At the r2SCAN meta-GGA level, Ge_{Sb} (9-fold site) in CaCo6Sb4 (space group P-6m2) (1 of 12 replaced) (remark: doubtful) shows a total spin moment ms of the cell of 14.55 μ_B and a maximum local spin moment of 0.971 μ_B. According to MS-PBEl, Bi substituting for Te (site 2 of 4) in Cd7Se3Te4 (space group R3m) (1 in 12) (remark: doubtful: the moment doesn't fit the electron count, so bands are partly filled on this k-mesh) has a total spin moment ms of the cell of 0.556 μ_B and a maximum local spin moment of 0.120 μ_B. According to r2SCAN meta-GGA, a neutral Se vacancy in Cs2SeF2Cl4 (space group I4/mmm) (36-atom cell) has a total spin moment ms of the cell of 4 μ_B and a maximum local spin moment of 0.640 μ_B. According to r2SCAN meta-GGA, Cl_{O} in ilmenite NiTiO3 (space group R-3) (1 of 24 replaced) (remark: not the ground state) has a total spin moment ms of the cell of 15 μ_B and a maximum local spin moment of 1.652 μ_B. According to GGA-PBEsol, Ag_{Zn} (site 3 of 5) in MgZn5O6 (space group Pm) (1 of 10 replaced) has a total spin moment ms of the cell of 1 μ_B and a maximum local spin moment of 0.289 μ_B. At the GGA-PBEsol level, Au_{Cd} (next to 3 O) in Cd3O2S (space group Cc) (1 of 18 replaced) shows a total spin moment ms of the cell of 0.904 μ_B and a maximum local spin moment of 0.192 μ_B. According to r2SCAN+rVV10, Pb substituting for Ga (site 2 of 2) in Ga3Al4BN8 (space group Cm) (1 in 12) has a total spin moment ms of the cell of 1 μ_B and a maximum local spin moment of 0.221 μ_B. At the r2SCAN+rVV10 level, neutral V_{La} in double perovskite LiLa2SbO6 (40-atom simulation cell) shows a total spin moment ms of the cell of 3 μ_B and a maximum local spin moment of 0.644 μ_B.